Computed values

- rhombohedral Cu3P2O8 (R3), Sb on the P site (site 2 of 2), 1 in 4: PBEsol (remark: not the ground state) calculated largest energy gap near the Fermi level 2.126 eV, calculated HOMO-LUMO gap 0.000 eV
- Cs2ZnPo2 (C2/c), Rb substituting for Cs, 1 in 12: HSE06 calculated largest energy gap near the Fermi level 2.030 eV, calculated HOMO-LUMO gap 2.030 eV